| formula | symmetry | system | theory | remark | result |
|---|---|---|---|---|---|
| TaVSe₅ | Cmmm, orthorhombic | - | PET-MAD-S 1.6 (machine-learned potential) | without LO-TO splitting | highest phonon wavenumber at q = 0 (without LO–TO splitting) 316 cm^-1 |
| LaMn4Co3O12 | Im-3 | - | PBE+U | - | cell length a 7.497 angstrom |
| MoW3S2Se6 | - | sheet, +3% biaxial strain in its plane | HSE06@PBE | doubtful | VBM depth below vacuum 5.3 eV |
| NiZnTi₂O₆ | R3, rhombohedral | - | r2SCAN0 | - | largest local magnetic moment (spin contribution) 1.754 Bohr magnetons |